Calculated properties

We ran r2SCAN on 2H delafossite AgInO$_2$ (remark: doubtful: it includes the strain energy of another functional's geometry) and found that its formation energy is -1.27 eV/atom.
We ran PBE on Fe$_2$IrNi$_3$B$_6$ (Amm2, No. 38) (remark: doubtful: it includes the strain energy of another functional's geometry) and found that its formation energy is -0.28 eV/atom.